Calculated properties

Within B2GP-PLYP-D3(BJ)//ωB97X-D3(BJ), ion-pair production in the gas phase (e + NbCl3 → NbCl2⁺ + Cl⁻ + e) (remark: not checked against measurements) is found to have a thermodynamic threshold (T = 0 K) of 8.83 eV.
the gas-phase dissociative electron attachment e⁻ + PO2Cl → PO2⁻ + Cl was studied in CCSD(T)//ωB97X-D3(BJ) (remark: not checked against measurements), where its thermodynamic threshold (T = 0 K) equals 0.03 eV.
the gas-phase dissociative electron attachment e⁻ + CF3CH=CF2 → CF3CHCF + F⁻ (parent molecule: 1,1,3,3,3-pentafluoropropene) was studied in B2GP-PLYP-D3(BJ)//ωB97X-D3(BJ) (remark: not checked against measurements), where its thermodynamic threshold (T = 0 K) equals 2.06 eV.
Within PBE0-D3(BJ)//ωB97X-D3(BJ), formation of the OH⁺ fragment ion via e⁻ + Cu(OH) → Cu + OH⁺ + 2e⁻ in the gas phase (remark: not checked against measurements) is found to have a thermodynamic threshold (T = 0 K) of 15.87 eV.
Within ωB97M-V//ωB97X-D3(BJ), the AsHBr⁺ + H + 2e⁻ channel in electron ionization of gaseous AsH2Br (remark: not checked against measurements) is found to have a thermodynamic threshold (T = 0 K) of 11.65 eV.
Within r²SCAN-D4//ωB97X-D3(BJ), the gas-phase dissociative ionization e⁻ + SiMeF2 → SiMeF + F⁺ + 2 e⁻ (remark: not checked against measurements) is found to have a thermodynamic threshold (T = 0 K) of 22.99 eV.
electron-impact dissociative attachment of VOBr3 gas forming VOBr2 and Br⁻ was studied in r²SCAN-D4//ωB97X-D3(BJ) (remark: not checked against measurements), where its thermodynamic threshold (T = 0 K) equals -0.25 eV.
the reaction TiClBr3(g) + e⁻ → TiClBr2⁻(g) + Br(g) was studied in r²SCAN-D4//ωB97X-D3(BJ) (remark: not checked against measurements), where its thermodynamic threshold (T = 0 K) equals 1.53 eV.
Within B2GP-PLYP-D3(BJ)//ωB97X-D3(BJ), the gas-phase electron-impact dissociative ionization AuCl(NH3) + e⁻ → NH3⁺ + AuCl + 2e⁻ (remark: not checked against measurements) is found to have a thermodynamic threshold (T = 0 K) of 12.08 eV.
Within r²SCAN-D4//ωB97X-D3(BJ), ion-pair production in the gas phase (e + MoOCl3 → MoOCl2⁺ + Cl⁻ + e) (remark: not checked against measurements) is found to have a thermodynamic threshold (T = 0 K) of 8.97 eV.
Within B2GP-PLYP-D3(BJ)//ωB97X-D3(BJ), the gas-phase dissociative ionization e⁻ + SbI2 → SbI + I⁺ + 2 e⁻ (remark: not checked against measurements) is found to have a thermodynamic threshold (T = 0 K) of 12.33 eV.
Within B2GP-PLYP-D3(BJ)//ωB97X-D3(BJ), the gas-phase dissociative electron attachment e⁻ + NbFCl4 → NbFCl3 + Cl⁻ (remark: not checked against measurements) is found to have a thermodynamic threshold (T = 0 K) of -0.34 eV.
the gas-phase dissociative ionization e⁻ + ZnEt(OMe) → Zn(OMe) + C2H5⁺ + 2 e⁻ was studied in PBE0-D3(BJ)//ωB97X-D3(BJ) (remark: not checked against measurements), where its thermodynamic threshold (T = 0 K) equals 10.98 eV.
the gas-phase dissociative ionization e⁻ + Ru(iPrCp) → Ru⁺ + iPrCp + 2 e⁻ was studied in B2GP-PLYP-D3(BJ)//ωB97X-D3(BJ) (remark: not checked against measurements; an atom's spin-orbit lowering may be too small), where its thermodynamic threshold (T = 0 K) equals 10.62 eV.
Within r²SCAN-D4//ωB97X-D3(BJ), electron-impact dissociative attachment of CoH2 gas forming CoH and H⁻ (remark: not checked against measurements) is found to have a thermodynamic threshold (T = 0 K) of 1.58 eV.
Within B2GP-PLYP-D3(BJ)//ωB97X-D3(BJ), the electron-induced loss of a singly charged bromine cation from gas-phase LaBr2 leaving neutral LaBr and 2 free electrons (remark: not checked against measurements; a ground state's spin is unsure) is found to have a thermodynamic threshold (T = 0 K) of 16.33 eV.